Computed values

## monoclinic MgCd3ZnTe5 [Cm], +2% (001) biaxial strain, out-of-plane dimension fixed
r²SCAN results
directionally averaged hole effective mass (harmonic mean): 0.268 m0
strain energy: 6.829 meV/atom
average in-plane stress (tensile positive): 1.697 GPa